Simulation summary

We ran DFT-r2SCAN on HfZrTaTe6 (Cm) (remark: doubtful: it includes the strain energy of another functional's geometry) and found that its enthalpy of mixing ΔH<sub>mix</sub> from the C2/m end members Hf<sub>2</sub>TaTe<sub>6</sub> and Zr<sub>2</sub>TaTe<sub>6</sub> is -0.402 meV per atom.